Simulation summary

With r2SCAN, we obtain for a neutral Sc-site vacancy (site 1 of 3) in tetragonal Au₄InSc₅ (space group P4/mmm, no. 123) (40-atom cell, μi = μi(pure element)) a formation energy E_f of 2.34 eV. With PBEsol, we obtain for orthorhombic GaMgRu (100) (space group Amm2, no. 38) (slab thickness = 6.3 Å) an E_vac − EF of 4.37 eV. With PBEsol, we obtain for the (010) surface of Rb2ZnAsH (space group P21/m) (8.4 Å film) a CBM depth below vacuum of 1.38 eV. With HSE06, we obtain for orthorhombic NZnZr₂ (100) (space group Cmcm, no. 63) (slab thickness = 8.1 Å) a D(E) averaged from about 0.2 eV below to about 0.2 eV above EF of 0.482 states/eV per atom. With r2SCAN, we obtain for the (010) surface of TaNb2W2Si10 (space group Fmmm) (8.0 Å film) an E_surf of 2.14 J/m2. Calculations on trigonal BInP₂ (112̄0) (space group P3m1, no. 156) (slab thickness = 7.2 Å) with r2SCAN yield an average nearest-neighbour interatomic distance of 2.144 Å, a geometric slab thickness excluding atomic radii of 6.978 Å and a shortest interatomic distance of 1.862 Å. With r2SCAN+D4, we obtain for Cu on the Hg site in orthorhombic ordered Cd₀.₅Hg₀.₅Se₀.₂₅Te₀.₇₅ (space group Pmm2, no. 25) (on 1 of 8 sublattice sites) a substitution energy of 0.51 eV. Calculations on a substitutional Lu impurity in alpha-Sn (space group Fd3̄m, no. 227) (doped with 3.12% lutetium) with HISS yield a D(E) averaged from about 0.4 eV below to about 0.4 eV above EF of 0.171 states/eV per atom. Calculations on Br on the Se site (site 4 of 4) in hexagonal AlSe (space group P6₃mc, no. 186) (on 1 of 24 sublattice sites) with BEEF-vdW (remark: doubtful: it includes the strain energy of another functional's geometry) yield a substitution energy of 1.27 eV. Calculations on AlGaPAs (space group I-4m2) with PBEsol yield a bulk modulus K of 93 GPa. With r2SCAN, we obtain for Hg substituting for Al in Cu4Al (space group P213) (1 in 8) a D(E) averaged from about 0.4 eV below to about 0.4 eV above EF of 0.292 states/eV per atom. With PET-OMAD-S (machine-learned potential), we obtain for BeHg4Te5 (space group Cm) a mean atomic volume of 32.1 A^3/atom. With r2SCAN, we obtain for Na on the Mg site in rhombohedral MgMnO₆Sc₂ (space group R3̄, no. 148) (on 1 of 4 sublattice sites) a net magnetic moment of the simulation cell (spin only) of 11 μ_B and a largest on-site spin moment of 2.615 μ_B. Calculations on hexagonal CN₂Nb₂W (112̄0) (space group P6̄m2, no. 187) (slab thickness = 5.9 Å) with HSE06 (remark: doubtful: it includes the strain energy of another functional's geometry) yield an E_surf of 3.10 J/m2. Calculations on the (110) surface of Hg2SSe (space group I-42d) (12.7 Å film) with HSE06 yield a calculated E_gap of 1.06 eV. Calculations on tetragonal GaIr₂SiY (100) (space group P4/nmm, no. 129) (slab thickness = 6.1 Å) with r2SCAN yield an E_surf of 1.76 J/m2. With MACE-MPA-0 (machine-learned potential), we obtain for Cu2HfS2Se (space group C2/m) a minimum optical phonon frequency ω_min at the Γ point (imaginary modes negative) of 46.52 1/cm. With r2SCAN+D4, we obtain for Se on the I site (site 3 of 6) in trigonal I₂Mg (space group P3m1, no. 156) (on 1 of 24 sublattice sites) a substitution energy of 1.88 eV. Calculations on orthorhombic O₈U₃ (100) (space group Cmmm, no. 65) (slab thickness = 10.4 Å) with PBEsol+U yield a largest on-site spin moment of 0.836 μ_B. With r2SCAN+SOC, we obtain for tetragonal Cu₂LaSbSn (space group P4/nmm, no. 129) (remark: doubtful: it includes the strain energy of another functional's geometry) a formation energy of -0.60 eV/atom. With r2SCAN, we obtain for monoclinic ordered Si₀.₈₇₅Ge₀.₁₂₅ (space group Cm, no. 8) a mean atomic volume of 20.4 A^3/atom. With HSE06, we obtain for the (110) surface of CaYCu2Ga4 (space group Amm2) (3.6 Å film) (remark: doubtful: it includes the strain energy of another functional's geometry) an E_surf of 1.04 J/m2. Calculations on tetragonal Ir₃Sc₂Y (space group P4/mmm, no. 123) with HSE06 (remark: doubtful) yield a D(E) averaged from about 0.2 eV below to about 0.2 eV above EF of 0.175 states/eV per atom. With TM, we obtain for Ge on the As site in triclinic AsAuS₄ (space group P1̄, no. 2) (doped with 16.7% germanium) (remark: doubtful) a net magnetic moment of the simulation cell (spin only) of 0.251 μ_B and a largest on-site spin moment of 0.053 μ_B. With r2SCAN, we obtain for a neutral Cu-on-Pd antisite defect (13-fold site) in hexagonal Cu₂GePd₆ (space group P6̄2m, no. 189) (27-atom supercell) an average outward breathing displacement of the defect's nearest neighbours of -0.026 Å and a maximum displacement of a host atom from its unrelaxed position of 0.077 Å. Calculations on rhombohedral Ba₃O₆Se (space group R3̄, no. 148) with HSE06 yield a calculated largest eigenvalue gap in the neighborhood of the Fermi level of 4.638 eV and a calculated energy separation between the highest filled and lowest empty states of 4.638 eV. With EAM (force field), we obtain for monoclinic Co₃Cu₂Ni (space group Pm, no. 6) a bulk modulus K of 162 GPa. With PET-MAD-S 1.6 (machine-learned potential), we obtain for hexagonal AlAuC₂V₄ (112̄0) (space group P6̄m2, no. 187) (slab thickness = 5.8 Å) an E_surf of 2.78 J/m2. With r2SCAN, we obtain for monoclinic AuCo₃Cu₃Sc₂ (space group Cm, no. 8) an average bond length from Cu to its 13 closest atoms of 2.773 Å and an average bond length from Au to its 13 closest atoms of 2.792 Å. With PBEsol, we obtain for monoclinic AuCo₂In₆Pd (space group Pm, no. 6) a mean atomic volume of 18.9 A^3/atom. With PET-OMat-S (machine-learned potential), we obtain for monoclinic CaCdFe₂Ge₄O₁₂ (space group C2, no. 5) a mean atomic volume of 12.7 A^3/atom. With r2SCAN+SOC, we obtain for orthorhombic CsRbSbTl (010) (space group Imm2, no. 44) (slab thickness = 9.3 Å) an ionization potential (IP) of 1.98 eV.